DFT results

When the band of the Si-O stretch of OH bonded to Si (3 modes per cell) at the reacting site before the step O-H* + SiMe3(NMe2) → O-SiMe3* + HNMe2 on α-quartz SiO2(0001) with 9.7 geminal silanols per nm² (1.4 nm² cell) is calculated with r²SCAN+rVV10 (remark: such values missed their lab check in r2SCAN+rVV10; less sure, as it couples to atoms that were held), the harmonic wavenumber of the band's lowest mode is 908 cm-1, the harmonic wavenumber of the band's highest mode is 947 cm-1, the harmonic wavenumber (as seen by a field normal to the surface) is 936 cm-1 and the harmonic wavenumber (as seen by a field parallel to the surface) is 924 cm-1.